InGaZnO₄ in the amorphous state, Ga atom (neighbours O at 1.82, 1.84, 1.86 and 1.92 Å; nearest metal Ga at 2.82 Å), defect-free, quenched sample 3 / r²SCAN ΔSCF (remark: not checked against measurements; a learned potential made the glass) / core-electron binding energy shift ΔCEBE of Ga 2p from the Ga mean in the defect-free film -0.27 eV